Computed values

r2SCAN + one-dimensional multiphonon theory with HSE06 coupling predicts that a vacancy–Li defect pair (Vac_In–Li_Zn) in IGZO (P2/m) (ordered cation arrangement, at the In site with 6 O nearest neighbours, mean distance 2.19 Å, net magnetization 1 μB in charge state -1 and 2 μB in charge state -2, metastable structure in charge state -1) (remark: may be a broken-symmetry spin state; one charge is never the lowest (negative U); from an extrapolated curve; near or past the s-wave limit, so it only shows fast capture; such values missed their lab check badly, and real capture can be far faster) has a direct multiphonon hole capture cross-section at 300 K, charge state -2 of 2.2e-13 cm².
scalar-relativistic Hartree-Fock predicts that the isolated neutral In–Lu diatomic system (zero of energy at infinitely separated atoms, lowest electronic state obtained) (remark: not checked against measurements) has an interaction energy ΔE_int at 0.4 Å of 7789.9 eV, an interaction energy ΔE_int at 0.45 Å of 5367.7 eV, an interaction energy ΔE_int at 0.5 Å of 3782.5 eV, an interaction energy ΔE_int at 0.6 Å of 2033.4 eV, an interaction energy ΔE_int at 0.7 Å of 1163.4 eV and an interaction energy ΔE_int at 0.8 Å of 682.7 eV.
r2SCAN+rVV10 gives the reaction Co* + 2 Cl* + CH4(g) → Co vacancy + CoCl(CH3)(g) + HCl(g) at a top Co atom (originally bonded to 5 Cl) on (10-14) surface of CoCl2 (in-plane supercell area: 1.49 nm2) (remark: this method missed its lab check on which materials etch) an energy change of the overall reaction per etched atom of 4.80 eV.
transition-state theory on rev-vdW-DF2//r2SCAN+rVV10 predicts that the reaction [C2H3O2]* + MoCl5 → Cl* + [C2H3O2]MoCl4* at a full inhibitor layer of acetic acid (bound by AcOH + OH* → C2H3O2* + H2O; 5.6 per nm²), less one molecule per cell, on Cu2O(100) model of the Cu native oxide, with 5.6 bridging OH sites per nm² (supercell area 1.43 nm², p_gas = 10 Pa) (remark: not checked against measurements; from a constrained structure, not a true saddle; the constraint may raise the top; with estimated vibrations) has a base-10 logarithm of the unimolecular rate constant from the adsorbed state in s⁻¹ at 400 °C of 9.5.
ωB97M-V//ωB97X-D3(BJ) predicts that the gas-phase dissociation SnMe3Br → SnMe3 + Br (remark: not checked against measurements) has a ΔE_diss(0 K) of 3.65 eV.
GGA-PBEsol predicts that Mn at the bcc Mo Σ5 (210)[001] symmetric tilt GB (solute coverage of one atom per 0.89 nm²) (remark: only its sign in r2SCAN was checked against measurements; the fracture surfaces are metastable) has an effect of solute on work of separation, per solute atom, Rice-Wang (positive = cohesion-enhancing, negative = embrittling), ground-state solute site on either fracture surface of -0.07 eV.
r2SCAN+rVV10 gives the reaction Ru(chd)(CO)3 → RuC9H8O3* (in which its Ru-C bond parts; Ru(chd)(CO)3 = tricarbonyl(1,3-cyclohexadiene)ruthenium) on bare Pt(111) surface (1.07 nm² periodic slab model) (remark: not checked against measurements; its electronic state is in doubt) an energy of the adsorbed products relative to the separated reactants of -2.94 eV.
r2SCAN+rVV10 on rev-vdW-DF2 geometries predicts that an ordered monolayer of the alkyne C20H38 (R-C≡CH → RCC* + ½ H2, R = octadecyl) on pristine Ru(0001) (surface density 3.97 molecules per nm², 1 in each cell) (remark: not checked against measurements) has an average reaction energy per adsorbate (uncoated surface and gas as reference, negative = favourable) of -4.31 eV and a work function of the bare surface of 5.16 eV.
r²SCAN gives ZrO2:Si (6.25 cat%) in the monoclinic P21/c phase (0% biaxial strain relative to the polar phase's (001) plane, lowest-energy orientation for this phase, one Zr30Si2O64 SQS cell) (remark: not checked against measurements) an average low-frequency dielectric constant at constant strain of 19.8, a static permittivity normal to the film at fixed strain, with its long axis along the film's normal and its twofold axis in the film's plane of 17.5, an ε∞ (mean) of 4.72, a lowest principal static dielectric constant at constant strain of 17.1, an intermediate principal component of the static permittivity tensor (clamped) of 19.0 and a highest principal component of the static clamped-strain permittivity of 23.2.
r²SCAN gives ZnO (P63mc) with Nb on 2.78% of the Zn sites (1.2×10²¹ cm⁻³) (periodic array of neutral dopants, at the undoped r2SCAN lattice, site symmetry m) (remark: not checked against measurements; another form is close in energy, and other methods may prefer it) an average bond length around Nb of 2.026 Å, a smallest interatomic separation between Nb and its nearest neighbors (NN) of 1.992 Å, a longest bond distance from Nb to its first coordination shell of 2.108 Å, a Nb offset from the regular lattice position of 0.29 Å, a net magnetic moment per dopant of 1.74 μ_B and a mean NN distance dNN of the replaced atom (undoped host) of 1.973 Å.
RPBE//r2SCAN+rVV10 predicts that the reaction Mg* + 2 Cl* + 2 CO(g) → Mg vacancy + MgCl2(CO)2(g) at a top Mg atom (originally bonded to 5 Cl) on (10-14) surface of MgCl2 (in-plane supercell area: 1.56 nm2) (remark: not checked against measurements) has an energy change of the overall reaction per etched atom of 1.40 eV.
r2SCAN+rVV10 gives a two-quintuple-layer α-In2Se3 slab (tetrahedral sides adjoining the van der Waals gap) during interlayer slip from AcBbA-BcCaB to AcBbA-CaAbC (vertical pressure Pz = 0.5 GPa, site labels in bottom-up order, uppercase anions) (remark: not checked against measurements) a magnitude of the electrostatic potential step across a lone α-In2Se3 layer on this lattice of 1.364 V, a 2D elastic coefficient C11 for an individual layer of 75.8 N/m and a 2D elastic coefficient C12 for an individual layer of 30.2 N/m.